{"formula": "Ba7Ga4As9", "sg": "Pmmn", "case": "neutral Ba vacancy (7-fold site), 40-atom cell", "xc": "AM05", "average DOS within approximately ±0.4 eV of the Fermi level [states/eV per atom]": 0.255}